Computed values

Within GGA-PBEsol, Nb3Mo3Si2 in R32 is found to have a DOS near E<sub>F</sub> (about ±0.4 eV) of 0.454 states/eV per atom. Within HSE06 hybrid DFT, Hf<sub>2</sub>RuSi<sub>2</sub>(0 1 0) in C2/m, monoclinic (6.0 Å film) is found to have a WF of 4.27 eV. Within PBEsol+D3(BJ), the (10-11) surface of KBS2 in R-3c (10.7 Å film) (remark: doubtful: it includes the strain energy of another functional's geometry) is found to have a surface energy of 0.35 J/m2. Within EAM (force field), Pd2AuCu2 in Cmcm (remark: doubtful: it relaxed to a cell whose proportions differ from the given one's by over 8%) is found to have a polycrystalline shear wave velocity of 1.773 km/s and a Θ<sub>D</sub> (elastic) of 246.4 K.